At the RPBE level, a Ge dangling bond (backed by two Ge and one O) near the interface of GeO2 on Ge(001) (0.9 Å into the Ge from interface 1, total charge 0, reaction: Ge-H + H2O → Ge-OH + H2) (remark: one path at one site in one model; an end point may not be fully relaxed; the products have a lower arrangement; not checked against measurements) shows an energy of the final state relative to the neutral passivated site alone and H2O in the gas of 1.29 eV.

According to r2SCAN meta-GGA, an interfacial Si dangling bond (O₂Si back-bonds) at the Si(001)/SiO2 interface, structural model 2 (0.9 Å into the amorphous SiO2 from interface 1, total charge 0, reaction: Si-H + H2O → Si-OH + H2) (remark: one path at one site in one model; the products have a lower arrangement; not checked against measurements) has an energy of the final state relative to the neutral passivated site alone and H2O in the gas of -0.21 eV.

At the HSE06 hybrid DFT level, a Si dangling bond (backed by two N and one O) near the interface of Si4O5N2 on Si(001) (4.1 Å into the amorphous Si4O5N2 from interface 1, total charge 0, reaction: Si-F + H2O → Si-OH + HF) (remark: one path at one site in one model; an end point may not be fully relaxed; the products have a lower arrangement; not checked against measurements) shows an energy of the final state relative to the neutral passivated site alone and H2O in the gas of 0.81 eV.

At the HSE06 hybrid DFT level, a Si dangling bond (backed by two Ge and one O) near the interface of HfO2/SiO2 on Si0.75Ge0.25(001) strained to Si (0.4 Å into the Si0.75Ge0.25 from interface 4, the lower (001) face of Si0.75Ge0.25 against SiO2, total charge 0, reaction: Si-H + H2O → Si-OH + H2) (remark: one path at one site in one model; the products have a lower arrangement; not checked against measurements) shows an energy of the final state relative to the neutral passivated site alone and H2O in the gas of -0.17 eV.

According to r2SCAN+rVV10, a C DB (C3≡C•, central C on a top-layer Si site) near the SiO2/4H-SiC interface (polar faces, model 4) (0.9 Å into the 4H-SiC from interface 1, the Si face, (0001), of 4H-SiC against SiO2, total charge 0, reaction: C-H + H2O → C-OH + H2) (remark: one path at one site in one model; the products have a lower arrangement; not checked against measurements) has an energy of the final state relative to the neutral passivated site alone and H2O in the gas of 2.71 eV.

According to RPBE, an As dangling bond (backed by one As, one Ga and one In) near the interface of Al2O3 on As-terminated In0.5Ga0.5As(001) (1.3 Å into the In0.5Ga0.5As from interface 1, the upper As-terminated (001) face of In0.5Ga0.5As against Al2O3, total charge 0, reaction: As-H + H2O → As-OH + H2) (remark: one path at one site in one model; an end point may not be fully relaxed; the path dips below its end; not checked against measurements) has an energy of the final state relative to the neutral passivated site alone and H2O in the gas of 0.54 eV.

According to RPBE, the •Ga≡N3 defect near the interface of SiO2 on polar-face GaN (0.7 Å into the GaN from interface 1, the Ga face, (0001), of GaN against SiO2, total charge 0, reaction: Ga-H + H2O → Ga-OH + H2) (remark: one path at one site in one model; an end point may not be fully relaxed; the path dips below its end; not checked against measurements) has an energy of the final state relative to the neutral passivated site alone and H2O in the gas of 1.15 eV.